First-principles data

isotropic Eliashberg theory in r2SCAN predicts that Ti₃B₂N₂ [R-3m, no. 166] has a Tc (isotropic Migdal–Eliashberg) of 2.5 K. isotropic Eliashberg theory in r2SCAN predicts that Ti₃ON [R-3, no. 148] (spin-orbit: if heavy) has a Tc (isotropic Migdal–Eliashberg) of 7.6 K.